DFT results

SevenNet-0+D3(BJ) (machine-learned potential) run on cubic In3AlN4 (P-43m), neutral antisite Al on the In sublattice, 32-atom supercell, referenced to the pure elements finished: ΔE_f = -2.6 eV